We ran DFT (r2SCAN) on V4W4Mo3 in No. 12 and found that its formation energy is -0.10 eV/atom.
When CaSnI4 in P2/m is calculated with r2SCAN+rVV10, the energy above hull is 0.0 meV/atom, the cohesive energy is 3.10 eV/atom, the density is 4.54 g/cm³ and the formation energy with spin-orbit coupling is -1.166 eV/atom.
We ran r2SCAN shifted to the HSE06 gap on Ba3ScGa2O8 in No. 12 and found that its computed onset above band gap is 0.33 eV, its onset of direct absorption at 10 per μm is 2.91 eV, its direct absorption at 589 nm is 0.00 per μm and its efficiency of an ideal solar cell 0.5 μm thick by direct absorption is 9.0 %.
We ran r2SCAN shifted to the HSE06 gap on Th2N2Se in No. 194 and found that its refractive index at 589 nm (across c) is 2.77 and its refractive index at 589 nm (along c) is 2.82.